Simulation summary

At the mBEEF level, rhombohedral magnesium telluride (MgTe) (R3m) (+1% biaxial strain in the (0001) plane) shows a computed bandgap energy of 3.31 eV. When unstrained MgTe (phase not stated) is measured, the band gap is 3.5 eV (approximate).

According to SG4, tetragonal Be₂PbSiP₄ (I4̄) has a density of electronic states g(E) within roughly 0.2 eV on either side of the Fermi level of 0.031 states/eV per atom.

At the PBEsol level, orthorhombic cadmium yttrium nitride (CdY₃N) (Pmmm) shows a longitudinal wave velocity of the polycrystalline aggregate of 4.489 km s⁻¹, a transverse acoustic velocity vT in polycrystalline form of 2.485 km s⁻¹ and a θD from elastic constants of 294.7 K.

According to MACE-MPA-0 (machine-learned potential), KCu3O2 (P-3m1) has a G_VRH of 10.48 GPa, an E_VRH of 28.46 GPa, a C11 of 58.37 GPa, a C12 of 30.55 GPa, a C13 of 19.72 GPa and a C33 of 48.86 GPa.

According to PET-OMat-S (machine-learned potential), trigonal cesium potassium sodium antimonide (CsKNaSb) (P3̄m1) (-3% uniaxial strain along [11-20]) has a V/N of 43.2 A^3/atom.

At the rVV10 level, monoclinic NiPtGeO₆ (Cm) shows a directional harmonic mean hole mass ⟨1/mh*⟩⁻¹ of 2.528 m0, a G_VRH of 45.44 GPa, an E_VRH of 114.7 GPa, a highest Gamma-point phonon wavenumber of the calculated cell of 584.6 cm⁻¹, a Ni₂GeO₆–Pt₂GeO₆ mixing energy (C2/m endmembers as reference) of 10.23 meV atom⁻¹ and a νH of 0.262.

According to HSE06, cubic silver platinum antimonide (AgPtSb) (F4̄3m) has a density of electronic states g(E) within roughly 0.2 eV on either side of the Fermi level of 0.387 states/eV per atom and a mean magnitude of the group velocity on the Fermi surface of 10.67 10⁵ m/s.

According to PET-OMat-S (machine-learned potential), tetragonal intermetallic La₅YAu₄In₂ (I4mm) (on the lattice of La5YAu4Ag2) (remark: without LO-TO splitting) has a maximum zone-center phonon frequency (no LO-TO splitting) of 149 cm⁻¹.

At the PBEsol+DMFT level, tetragonal titanium niobium antimonide (Ti₂NbSb) (P4/mmm) shows a maximum long-time d-shell magnetic moment in the paramagnetic phase of 0.131 μB, an instantaneous d-shell moment (maximum over sites) of 1.736 μB and a quasiparticle mass enhancement of 1.169.

At the PBEsol level, rhombohedral yttrium chromium nitride (Y₂CrN) (R3̄m) (-1.5% biaxial strain in the (0001) plane) shows a V/N of 18.5 A^3/atom.

According to PBEsol+D3(BJ), B4 MgSe (+2% biaxial strain in the (0001) plane) has a lowest Γ-point phonon frequency excluding acoustic modes (imaginary reported as negative) of 55.69 cm⁻¹, an average electronic part of the relative permittivity of 4.756, a n∞ (orientational average) of 2.181 and a birefringence Δn (ne − no) of 0.045. In experiments on unstrained MgSe (rock salt, Fm-3m), the electronic permittivity is 5.9 and the refractive index is 2.44 (at 589 nm).

According to PBEsol, monoclinic calcium germanide (Ca₂Ge₃) (C2/m) has a V/N of 23.6 A^3/atom.